Simulation summary

| compound | space group | system | theory | remark | result |
|---|---|---|---|---|---|
| In-Ga-O in the amorphous phase (In:Ga at. ratio 2:1) | - | In atom (neighbours O at 2.12, 2.16, 2.16, 2.19, 2.29 and 2.39 Å; nearest metal Ga at 3.13 Å; 2.61 Å from the defect) at interstitial H (charge +1; as a hydroxyl; nearest metals In at 2.4 Å, In at 2.6 Å, In at 2.7 Å, In at 2.7 Å and Ga at 2.9 Å) | DFT (r2SCAN) | not checked against measurements; a learned potential made the glass; without the cell's charged background, about 0.2 eV higher per unit of positive charge; with the core hole its sign may differ | initial-state In 1s core-level binding energy shift relative to the In average in the defect-free film 0.34 eV; initial-state indium 1s core-electron binding energy minus that of the same atom without the defect 0.36 eV |
| gaseous ZrCpCl3 | - | 10 Pa in 100 Pa N2 | unimolecular rate theory on r²SCAN-D4//PBE0-D3(BJ) | the same calculation in ωB97M-V missed its lab check on main-group rates | log10 of the upper limit to the total single-step unimolecular decomposition rate in s⁻¹ at 100 °C -35.9; log10 of the upper limit to the total single-step unimolecular decomposition rate in s⁻¹ at 200 °C -24.3; log10 of the upper limit to the total single-step unimolecular decomposition rate in s⁻¹ at 300 °C -16.7; log10 of the upper limit to the total single-step unimolecular decomposition rate in s⁻¹ at 400 °C -11.4; temperature at which the maximum estimate of the total one-step unimolecular dissociation rate reaches 0.01 s⁻¹ 705 °C |
| Mo(110) with half a monolayer of O adsorbed at three-fold hollows in a (2×1) pattern | - | O atom (bonded to C, and to 2 Mo of the surface) of intact adsorbed CF3COOH, at a coverage of 0.89/nm² | r²SCAN on r²SCAN+rVV10 geometries | at best metastable, as a reacted form is lower | ground-state QTAIM charge of O -1.25 e; atoms-in-molecules (AIM) charge on O with the core vacancy present and its charge counted -0.78 e; Bader electrons gained by the adsorbate upon core-hole creation (overestimates the charge transfer) 0.68 |
| layered hexagonal Al0.75Sc0.25N held planar, containing substitutional oxygen on 6.25% of anion sites compensated by vacancies on 2.08% of cation sites | - | zero stress, one Al35Sc12N45O3 special quasirandom structure (SQS) | r²SCAN+rVV10 | the same calculation in HSE06 missed its lab check | theoretical VBM–CBM gap (counting any defect levels) 2.48 eV |
| monoclinic HfO2 | - | Sn dopant on a Hf site paired with the O self-interstitial, charge state +2 | DFT (r2SCAN) | such values missed their lab check | O 1s initial-state CLS (binding-energy scale, perfect-crystal reference) of one atom at a distance of 4.6 Å from the defect centre 0.63 eV |
| Al-doped monoclinic Hf0.5Zr0.5O2 (P21/c) with 6.25% of cation sites doped, charge-compensating O vacancies on 1.56% of O sites and uncompensated O vacancies on a further 1.56% | - | zero stress, one Hf15Zr15Al2O62 special quasirandom structure (SQS) | r²SCAN+rVV10 | - | average AIM (Bader) charge of Al 2.59 e; average AIM (Bader) charge of Hf 2.72 e; average AIM (Bader) charge of Zr 2.60 e; average AIM (Bader) charge of O -1.37 e |
| low-cristobalite SiO2 (101) facet terminated by single silanols at 4.9/nm² | - | C atom (in C4H12N2Si; bonded to 3 H and N; one of 3 alike) of the adsorbed product of the step O-SiH(NMe2)2* + H → O-SiH(NMe2)(NMeCH2)* + H2 (earlier: SiH(NMe2)3 binds at O-H and loses NMe2 as HNMe2), at a coverage of 0.61/nm² | PBEsol ΔSCF on r²SCAN+rVV10 geometries | not checked against measurements; the product may have lower forms | C 1s binding energy shift with respect to C bound to 3 H and one N in gaseous tris(dimethylamino)silane 0.13 eV |
| gas-phase electron-impact dissociative ionization ReCl2 + e⁻ → Cl⁺ + ReCl + 2e⁻ | - | - | r²SCAN-D4//ωB97X-D3(BJ) | not checked against measurements; a ground state's spin is unsure | 0 K thermochemical threshold energy 17.80 eV |
| NEt3 adsorbed on bare W(110) | - | coverage 0.88 per nm², intact | r²SCAN+rVV10 | - | substrate deformation energy E_def,sub 0.12 eV; deformation energy of the adsorbate 0.31 eV; ΔE_int of the deformed adsorbate and slab -1.82 eV; nonlocal correlation contribution to the adsorption energy (dispersion) -0.72 eV |
| ferroelectric Pca2_1 Hf0.5Zr0.5O2(001) film sandwiched between Mo(110) electrodes under short-circuit conditions | - | 8 cation planes thick, ordered alloy, bcc Mo strained to fit the film, abrupt single-domain model, polarization counted from cubic fluorite, with 1/2 O removed for each outermost cation at its top interface, polarized away from the top interface | TASK on r²SCAN+rVV10 geometries | not checked against measurements | change in electron barrier height at the top interface relative to the stoichiometric interface -0.16 eV |
| YNiAl4 | Cmcm | r2SCAN structure, axes a < c < b | LAK + Boltzmann transport with a constant mean free path | the same calculation in r2SCAN missed its lab check; so anisotropic that a polycrystal's value can lie far from the mean | apparent carrier conc. n_Hall at 295 K (from magnitude of avg. RH) 4.14 ×10²² cm⁻³; carrier Hall mobility normalised to a mean free path of 1 nm at 295 K 0.910 cm2/V·s |
| interfacial S at coincident Rh(111)/TiN(001) | - | areal solute density 1/1.00 nm⁻², commensurate 16:11 surface cells, θ = 4.3°, ε(TiN) = 2.4%, -0.8% | DFT (r2SCAN) | this method missed its lab check; an idealized interface, with no sites tried inside the TiN; the host has moments that may be an artifact | effect of solute on work of separation, per solute atom, Rice-Wang (positive = cohesion-enhancing, negative = embrittling), Rh-side fracture surface carrying the solute -2.33 eV; ΔW_sep per unit area, solute staying with the Rh slab on separation -0.37 J m⁻² |
| cyclo-CH(SiI2)CHCHCHCH adsorbed on the Si/Ti-terminated Ti5Si3(0001) surface | - | - | rev-vdW-DF2 | the surface itself rearranges; the program warned about an electronic state | smallest bond length between I of the adsorbate and Ti of the surface 3.00 Å; smallest bond length between Si of the adsorbate and Ti of the surface 2.53 Å; smallest bond length between C of the adsorbate and Ti of the surface 2.33 Å; r(I–Si) within the adsorbate 2.61 Å; r(Si–C) within the adsorbate 2.12 Å; longest C-C bond length in the adsorbate 1.47 Å |
| gas-phase dissociation InMe(SiMe3) → InMe + SiMe3 | - | - | r²SCAN-D4//ωB97X-D3(BJ) | not checked against measurements | bond dissociation energy (BDE) at 0 K 1.09 eV |
| the gas-phase dissociative ionization e⁻ + nOctSH → CH3CH2CH2CH2CH2CH2CH2⁺ (rearranged) + CH2SH + 2 e⁻ | - | parent molecule: 1-octanethiol | B2GP-PLYP-D3(BJ)//ωB97X-D3(BJ) | not checked against measurements | 0 K thermochemical threshold energy 10.25 eV |
| cubic Sc2O3 | Ia-3 | B on O's site | DD-RSH-CAM | an unsure finite-size correction | zero-phonon transition energy for hole capture by the q = +4 defect 3.80 eV; Franck–Condon relaxation energy on hole trapping by the +4 charge state 1.23 eV; mean phonon energy ħω for hole capture at q = +4 61 meV; S (Huang–Rhys, lower bound) for h⁺ capture at q = +4 20.0; ΔEb (classical, nonradiative hole capture, q = +4) 1.35 eV; emission maximum assuming radiative hole capture by a center of charge +4 2.58 eV |
| wurtzite AlN with Mg on 8.33% of the cation sites and Ti on 8.33% of the cation sites | - | (0001) film at -2% biaxial strain, one quasi-random Al40Mg4Ti4N48 cell | r²SCAN+rVV10 | not checked against measurements | basal-plane static dielectric constant at fixed strain 8.27; κ33 (static, fixed strain) 10.30 |
| the reaction SiO* → O* + Si* on Si-terminated CoSi2(111) | - | - | rev-vdW-DF2 | not checked against measurements | surface reaction energy ΔE, each adsorbate in its own cell 0.73 eV |
| the gas-phase ion-pair formation e⁻ + NbOBr2 → NbOBr⁺ + Br⁻ + e⁻ | - | - | B2GP-PLYP-D3(BJ)//ωB97X-D3(BJ) | not checked against measurements | 0 K thermochemical threshold energy 8.74 eV |
| gas-phase reaction AgCp → Ag + Cp | - | - | r²SCAN-D4//PBE0-D3(BJ) | not checked against measurements | BDE at 298 K 147.5 kJ/mol |
| monoclinic HfZrO4 | Pc, #7 | La dopant on a Hf site, defect with net charge -1 in the polar orthorhombic polymorph, (001) planes occupied alternately by hafnium and zirconium | DFT (r2SCAN) | such values missed their lab check | O 1s initial-state CLS (binding-energy scale, perfect-crystal reference) of one atom at a distance of 3.0 Å from the defect centre 0.00 eV; O 1s initial-state CLS (binding-energy scale, perfect-crystal reference) of one atom at a distance of 3.5 Å from the defect centre -0.15 eV; O 1s initial-state CLS (binding-energy scale, perfect-crystal reference) of one atom at a distance of 3.6 Å from the defect centre -0.11 eV; O 1s initial-state CLS (binding-energy scale, perfect-crystal reference) of one atom at a distance of 4.6 Å from the defect centre -0.30 eV |
| the gas-phase ion-pair formation e⁻ + SnMe2I2 → SnMe2I⁺ + I⁻ + e⁻ | - | - | B2GP-PLYP-D3(BJ)//ωB97X-D3(BJ) | not checked against measurements | 0 K thermochemical threshold energy 6.70 eV |
| dissociative electron attachment to gas-phase GeO(OH) yielding Ge(OH)⁻ + O | - | - | ωB97M-V//ωB97X-D3(BJ) | not checked against measurements | 0 K thermochemical threshold energy 3.50 eV |
| hexagonal MoP | P-6m2, #187 | freestanding 1.18-nm-diameter nanowire oriented along the [0001] direction, 24 atoms/cell, cell formula Mo12P12 | PBEsol + non-self-consistent spin-orbit coupling on rescaled r²SCAN geometries | - | N(EF) 0.700 states/(eV atom) |
| Al(CH3) adsorbate on Ni(111) | - | - | rev-vdW-DF2 | - | sum of net atomic Bader charges over the adsorbate 1.15 e; work function shift on adsorption at 1 adsorbate per 0.85 nm² -0.48 eV; ω_max of the adsorbate (harmonic) 3021 1/cm |
| dissociation of CFCl2Br into CCl2Br and F in the gas phase | - | - | ωB97M-V//ωB97X-D3(BJ) | not checked against measurements | bond dissociation energy (BDE) at 0 K 4.52 eV |
| CF4 adsorbate on Cu(111) | - | - | optB88-vdW//rev-vdW-DF2 | the same calculation in rev-vdW-DF2 missed its lab check on binding energies | harmonic free energy of adsorption at 10 Pa and 200 °C 0.85 eV; harmonic free energy of adsorption at 10 Pa and 300 °C 1.05 eV; harmonic free energy of adsorption at 10 Pa and 400 °C 1.25 eV |
| the gas-phase dissociative ionization e⁻ + ZrCl3(SMe) → ZrCl3⁺ + SMe + 2 e⁻ | - | - | B2GP-PLYP-D3(BJ)//ωB97X-D3(BJ) | not checked against measurements | 0 K thermochemical threshold energy 11.51 eV |
| hydrogenated amorphous silicon carbide (SiC:H) with 42% H (modelled as Si40C44H60) | - | reaction Si-Si + HF → Si-F + H-Si of one molecule with one Si-Si bond, at one 2.49 Å bond picked for a low product, with the attacked Si bonded to 1 H, 2 C and 1 Si, and the leaving Si to 3 C and 1 Si at angles of 98°, 107° and 135° to the bond | PBE0-D3(BJ) on r²SCAN+rVV10 geometries | the same calculation in r2SCAN+rVV10 missed its lab check on reaction energies; the glass is a bond-switching model | net reaction energy E_rxn (reference: molecule in vacuum and empty glass matrix, negative values favorable) -1.92 eV |
| gas-phase dissociation GeH2Et2 → GeHEt2 + H | - | - | CCSD(T)//ωB97X-D3(BJ) | not checked against measurements | bond dissociation energy (BDE) at 0 K 3.64 eV |
| gaseous MoO2Br | - | - | PBE0-D3(BJ) | - | electric dipole moment 2.10 D; HOMO energy (E_HOMO) -7.53 eV; theoretical HOMO–LUMO separation 3.66 eV; zero-point energy (ZPE) 17.7 kJ/mol; absolute entropy at 298 K and standard pressure 332 J/(mol K) |
| a-InGaZnO_x (In:Ga:Zn = 2:3:1) | - | - | DD-PBE0 | a learned potential made the glass; larger cells give narrower gaps | theoretical gap measured between the tail states 3.68 eV |